Compound & Space group & Theory & Remark & Formation energy [eV per atom] \\
\hline
Ga2Bi2Te3S3 & Pm & r2SCAN+D3(BJ) & - & -0.3 \\
SnHfSeTe3 & Pm & DFT (PBEsol) & doubtful: it includes the strain energy of another functional's geometry & -0.5 \\